{"formula": "8-cation-layer α-Al2O3(01-12) slab (corundum, R-3c) in vacuum", "case": "reference cell for hkl: 4.8 × 4.8 × 13.0 Å, adsorbate loading per face: 2 H2O per 24 Å²", "xc": "PBEsol on r2SCAN+rVV10 geometries", "remark": "not checked against measurements", "ΔE vs. bulk α phase (R-3c) + free H2O at 0 K [meV per cation]": -83.6}